First-principles data

Compound & Case & Method & Remark & Result \\
\hline
otherwise clean GaAs(111)A-2×2 & reaction CH3* + H* → CH4(g) (recombinative desorption) at two bonded surface atoms (Ga-CH3 and As-H), 1.66 nm² cell & RPBE//r²SCAN+rVV10 & r2SCAN+rVV10 missed its lab check on barriers; a higher saddle may lie on the way & activation energy Ea 1.44 eV; reverse reaction barrier relative to the adsorbed product state 2.28 eV \\
Si(111), with one OH on each top Si atom & reaction O-H* + SiMe3(NMe2) → O-SiMe3* + HNMe2 (first ligand exchange), 1.15 nm² cell & r²SCAN+rVV10 & this method missed its lab check on barriers & Ea from the adsorbed state 0.48 eV; transition state energy with respect to the isolated reactants -0.27 eV; reverse reaction barrier relative to the adsorbed product state 1.00 eV; overall reaction barrier, maximum energy rise from any state to a subsequent state, including product desorption 0.48 eV \\
α-cristobalite SiO2(101) with 4.9 single silanols per nm² & etch step (*O)3HfF + HF(g) → (*O)2HfF2···*OH (HF adding across the Hf-O back bond; Hf in place of the reacting Si atom), 1.63 nm² cell & r²SCAN+rVV10 & this method missed its lab check on barriers; a lower path may exist & Ea (from the adsorbed state) 0.39 eV; barrier height relative to the separated reactants -0.56 eV; Ea (reverse) 0.41 eV \\
amorphous Al2O3 with 7.2 OH per nm² & reaction OH* + imidazole → N2C3H3* + H2O, 1.11 nm² cell & r²SCAN+rVV10 & this method missed its lab check on barriers; one patch of a glass that a learned potential made; other bonds change too; the slab has a lower form & activation barrier relative to the adsorbed state 1.47 eV; TS energy relative to separated reactants -0.09 eV \\
pristine (100) surface of TiN & reaction [C5H7O2]* + WF6 → F* + [C5H7O2]WF5* at a full inhibitor layer of acetylacetone (enol) (bound by Hacac → C5H7O2* + ½ H2; 3.4 per nm²), less one molecule per cell,, 1.78 nm² cell & r²SCAN+rVV10 & not checked against measurements; from a constrained structure, not a true saddle; its electronic state is in doubt; the adsorbed precursor is ionized, so this holds only at about one per cell & activation barrier relative to the adsorbed state 0.43 eV \\
Si0.5Ge0.5(100)-(2×1), with one Cl on each dimer atom & etch step (*Ge)2GeCl2 → the surface without it + GeCl2(g) (GeCl2 leaving; once the site has reacted with 1 Cl2), at a site where one Ge atom starts bonded to Cl at 2.14, Cl at 2.25, Ge at 2.43, Ge at 2.53 Å, 1.22 nm² cell & rev-vdW-DF2//r²SCAN+rVV10 & r2SCAN+rVV10 missed its lab check on barriers; a lower path may exist; includes the strain of a crowded layer; one random arrangement of the alloy & activation energy from the initial state 0.52 eV; reverse barrier from an intermediate 0.62 eV; overall activation energy with desorption included, taken as the largest climb from any state to a later one 0.52 eV \\
amorphous Si3N4 surface with 4.3 NH2 nm⁻² and 4.3 NH nm⁻² & reaction N-H* + Hf(OtBu)4 → N-Hf(OtBu)3* + tBuOH (Hf(OtBu)4 = tetrakis(tert-butoxo)hafnium) at a full inhibitor layer of acetic acid (bound by AcOH + NH2* → C2H3O2* + NH3; 4.3 per nm²), 1.16 nm² cell & ωB97M-V//r²SCAN+rVV10 & not checked against measurements; crowded by its periodic images; from a constrained structure, not a true saddle; its edge-sharing tetrahedra may be unusually reactive; one patch of a glass that a learned potential made; the slab has a lower form & activation barrier relative to the adsorbed state 2.35 eV \\
fluorinated monoclinic HfO2(-111), with 18.3 F per nm² & ligand transfer F* + BCl3 → Cl* + BFCl2, which hands Cl to a top Hf atom (originally bonded to 5 F and 3 O; already with 1 Cl in place of as many F), 1.31 nm² cell & r²SCAN+rVV10 & this method missed its lab check on barriers; a lower path may exist; a surface atom is also pulled from its site; the starting surface has a lower form; the surface is metastable, as it has a lower form & Ea from the adsorbed state 1.01 eV; TS energy relative to separated reactants 0.58 eV; activation energy of the reverse reaction, measured from the adsorbed products 0.87 eV; overall activation energy with desorption included, taken as the largest climb from any state to a later one 1.01 eV \\
bare ruthenium(10-10) & reaction aniline → NHPh* + H* (by N-H scission), 0.92 nm² cell & rev-vdW-DF2//r²SCAN+rVV10 & r2SCAN+rVV10 missed its lab check on barriers; its electronic state is in doubt; r2SCAN+rVV10's magnetism here may be an artefact & activation barrier relative to the adsorbed state 0.85 eV; TS energy relative to separated reactants -2.02 eV \\
bare cobalt(0001) & reaction AcOH → C2H3O2* + H* (by C-H scission; AcOH = acetic acid), 0.84 nm² cell & optB88-vdW//r²SCAN+rVV10 & r2SCAN+rVV10 missed its lab check on barriers & activation barrier relative to the adsorbed state 0.97 eV; TS energy relative to separated reactants 0.20 eV \\
fluorinated monoclinic ZrO2(-111), with 18.0 F per nm² & ligand transfer F* + Ga(NMe2)3 → NMe2* + GaF(NMe2)2, which hands NMe2 to a top Zr atom (originally bonded to 5 F and 3 O), 1.33 nm² cell & rev-vdW-DF2//r²SCAN+rVV10 & r2SCAN+rVV10 missed its lab check on barriers; a higher saddle may lie on the way; a lower path may exist; the starting site has a lower form; the surface is metastable, as it has a lower form & Ea from the adsorbed state 0.44 eV; TS energy relative to separated reactants -0.45 eV; activation energy of the reverse reaction, measured from the adsorbed products 0.56 eV; overall activation energy with desorption included, taken as the largest climb from any state to a later one 1.32 eV \\
AlN(0001)-2x2 (N adatoms, otherwise H-covered) & reaction Cl* + H* → HCl(g) (recombinative desorption) at an adatom and the nearest rest atom (N-H and Al-Cl), 1.00 nm² cell & rev-vdW-DF2//r²SCAN+rVV10 & r2SCAN+rVV10 missed its lab check on barriers; no saddle was found & activation energy Ea 4.66 eV \\
hydrogenated a-SiCN containing 21 atom % H (Si46N32C26H28 supercell) & reaction Si-C + H2O → Si-OH + H-C of one molecule with one Si-C bond, mean over 3 typical bonds & r²SCAN+rVV10 & barely checked against measurements; the glass is a bond-switching model; this glass's gap and easiest reactions may be those of defects; probably about 0.2 eV too low, to judge by coupled cluster on molecules; many such bonds gave no path; at some sites it includes the molecule's move from another atom, where it may react more easily & activation energy Ea from the lowest-energy pre-reaction state at the bond 1.44 eV \\
bare tungsten(110) & reaction C4H9* + NH3 → C4H10 + NH2* at a full inhibitor layer of butanethiol (bound by BuSH → C4H9* + S* + ½ H2; 2.7 per nm²), 1.48 nm² cell & optB88-vdW//r²SCAN+rVV10 & r2SCAN+rVV10 missed its lab check on layers' densities and losses; includes a rearrangement of the surface & activation barrier relative to the adsorbed state 0.90 eV \\
clean Si(001)-2×1 & reaction PH3(g) → PH2* + H* (dissociative adsorption; PH2 goes to the Si atom and H to the C atom) at the two atoms of one dimer (bare Si and bare C), 2.36 nm² cell & RPBE//r²SCAN+rVV10 & r2SCAN+rVV10 missed its lab check on barriers; the adsorbed state is at another site & Ea from the adsorbed state 0.96 eV \\
bare Si(001)-2×1 surface with one Sb atom occupying the closest equivalent top-layer position that has no bond to the site & reaction SiH2Cl2(g) → SiHCl2* + H* (dissociative adsorption) at the two atoms of one dimer (bare Si and bare Si), 2.36 nm² cell & HSE06-D3(BJ)//r²SCAN+rVV10 & r2SCAN+rVV10 missed its lab check on barriers & Ea from the adsorbed state 0.20 eV; transition state energy with respect to the isolated reactants -0.39 eV; energy barrier of the reverse step 2.19 eV; overall barrier height, largest energy difference between any state and a later, higher one 0.20 eV \\
adsorbate-free Rh(111) & reaction TiCl4 → TiCl3* + Cl* (dissociative adsorption), 0.99 nm² cell & RPBE//r²SCAN+rVV10 & r2SCAN+rVV10 missed its lab check on barriers; its electronic state is in doubt; r2SCAN+rVV10's magnetism here may be an artefact & Ea from the adsorbed state -0.12 eV; transition state energy with respect to the isolated reactants -0.38 eV; energy barrier of the reverse step 0.22 eV; overall barrier height, largest energy difference between any state and a later, higher one 0.00 eV \\
adsorbate-free Pt(111) & etch step CHF3(g) → CHF2 (on 1 Pt) + F (on 1 Pt) (CHF3 breaking its C-F bond), 1.07 nm² cell & RPBE//r²SCAN+rVV10 & not checked against measurements; its electronic state is in doubt & Ea from the adsorbed state 2.42 eV; TS energy relative to separated reactants 2.61 eV; Eb,rev 1.54 eV; maximum energy climb along the reaction path, from any state to a later one 2.61 eV \\
H/Ge(100)-(2×1) with H-Ge-Ge-H dimers & etch step (*Ge)2(*GeH)GeF + HF(g) + NH3(g) → (*Ge)(*GeH)GeF2 + *GeH + NH3(g) (HF breaking the Ge-Ge back bond, with NH3 as the proton's relay), 1.28 nm² cell & HSE06-D3(BJ)//r²SCAN+rVV10 with a ωB97M-V cluster correction & r2SCAN+rVV10 missed its lab check on barriers; a higher saddle may lie on the way; the saddle covers only a later part of the step & Ea (from the adsorbed state) 1.63 eV; barrier height relative to the separated reactants 0.55 eV \\
wurtzite-type ZnO(10-10), clean surface & ligand transfer O* + CCl4 → O-CCl3* + Cl*, which hands Cl to a top Zn atom (originally bonded to 3 O), 1.34 nm² cell & RPBE//r²SCAN+rVV10 & not checked against measurements & Ea from the adsorbed state 0.75 eV; TS energy relative to separated reactants 0.92 eV; maximum energy climb along the reaction path, from any state to a later one 0.92 eV \\
clean C54-TiSi2(001) & reaction HfCl4 → HfCl3* + Cl*, 1.57 nm² cell & optB88-vdW//r²SCAN+rVV10 & r2SCAN+rVV10 missed its lab check on barriers; an unconfirmed saddle; other bonds change too; the saddle may be that of another motion; the slab has a lower form & activation barrier relative to the adsorbed state 0.08 eV; TS energy relative to separated reactants -3.22 eV \\
GaF3(01-12) surface at a six-coordinate site & ligand transfer F* + AlCl(CH3)2 → Cl* + AlF(CH3)2, which hands Cl to a top Ga atom (originally bonded to 6 F), 2.01 nm² cell & ωB97M-V//r²SCAN+rVV10 & r2SCAN+rVV10 missed its lab check on barriers; a higher saddle may lie on the way; a lower path may exist & activation energy from the initial state 0.96 eV; TS energy relative to separated reactants -1.30 eV; activation energy of the reverse reaction, measured from the adsorbed products 1.74 eV; overall activation energy with desorption included, taken as the largest climb from any state to a later one 2.57 eV \\
δ-ZnCl2(100) & ligand transfer Cl* + H(Me2amd) → Me2amd* + HCl (Me2amd = N,N'-dimethylacetamidinate), which hands Me2amd to a top Zn atom (originally bonded to 4 Cl), 1.82 nm² cell & ωB97M-V//r²SCAN+rVV10 & r2SCAN+rVV10 missed its lab check on barriers; a lower path may exist; no saddle was found; other bonds change too; the product has a lower form & Ea from the adsorbed state 2.82 eV \\
otherwise clean GaN(10-10) & reaction H* + H* → H2(g) (recombinative desorption) at two top atoms that surface each other across a trough (Ga-H and N-H), 1.32 nm² cell & r²SCAN+rVV10 & this method missed its lab check on barriers & activation energy Ea 1.40 eV; reverse reaction barrier relative to the adsorbed product state 0.12 eV; overall reaction barrier, maximum energy rise from any state to a subsequent state, including product desorption 1.44 eV \\
fluorinated rutile TiO2(110), with 5.2 terminal F and 5.2 bridging F per nm² & etch step *TiF2 + *O + HF(g) + HF(g) → *TiF2-F + *O-H + HF(g) (HF splitting its H-F bond over TiF2 and O, with a second HF as the proton's relay), at a site where one Ti atom starts bonded to O at 1.86, O at 1.90, O at 1.90, O at 2.02, F at 1.97, F at 1.97 Å, 1.15 nm² cell & HSE06-D3(BJ)//r²SCAN+rVV10 & not checked against measurements; sensitive to the slab's thickness; the surface is metastable, as it has a lower form & Ea from the adsorbed state 1.32 eV; TS energy relative to separated reactants 0.74 eV; activation energy of the reverse reaction, measured from the adsorbed products 0.41 eV \\
fluorinated (111)-oriented slab of bixbyite In2O3 with 3.4 × 10¹⁴ fluorine atoms per cm² & ligand transfer F* + SiHCl(CH3)2 → H* + SiFCl(CH3)2, which hands H to a top In atom (originally bonded to 3 O and 3 F), 1.78 nm² cell & r²SCAN+rVV10 & this method missed its lab check on barriers & Ea from the adsorbed state 0.93 eV; TS energy relative to separated reactants 0.41 eV; activation energy of the reverse reaction, measured from the adsorbed products 0.88 eV; overall activation energy with desorption included, taken as the largest climb from any state to a later one 0.93 eV \\
Co native oxide surface model: wurtzite CoO(0001), 5.7 OH/nm², all bridging & reaction OH* + Hacac → acac* + H2O (Hacac = acetylacetone (enol)), 1.40 nm² cell & rev-vdW-DF2//r²SCAN+rVV10 & r2SCAN+rVV10 missed its lab check on barriers; this method nearly closes the oxide's gap & activation barrier relative to the adsorbed state 0.17 eV; TS energy relative to separated reactants -0.42 eV \\